- SiO₂ on (001) silicon, added Sb atom (bonded to 3 O at 1.92 to 1.98 Å; 3.0 Å into the amorphous SiO2 from the interface) at a Si dangling bond (backed by three O) with Sb in place of the Si (charge 0; 3.0 Å into the amorphous SiO2 from the interface) in a stack: HSE06 ΔSCF (remark: atoms' shifts narrowly missed their lab check; one small model of the interface) difference of the Sb 3d binding energy from that of gaseous SbH3 (the solid's counted from the valence band maximum of Si, and the gas's from the vacuum level) -4.86 eV